{"compound": "Sn₂TeSe", "space_group": "P4/mmm", "method": "r²SCAN", "remark": "doubtful: the cell and its end members may not have kept one structure", "enthalpy of mixing ΔH_mix from the Fm3̄m end members SnTe and SnSe [meV/atom]": 32.21}